Crystal & System & Method & Remark & E$_t$ − E$_v$ (+1/0), 4H-SiC [eV] \\
\hline
P-for-Si substitution at a Si dangling bond whose Si is back-bonded to two C and one N, near the nitrided SiO$_2$/4H-SiC(11$\bar{2}$0) interface & 0.7 Å on the 4H-SiC side of interface 2 & TASK & one site in one model; the same calculation in HSE06 missed its lab check & 0.28 \\